We ran LDA on a 2D sheet of ZrTiTe₂P (remark: doubtful: it includes the strain energy of another functional's geometry) and found that its alloy formation energy referenced to the corresponding Ti₂Te₂P and Zr₂Te₂P sheets is 27.79 meV atom⁻¹.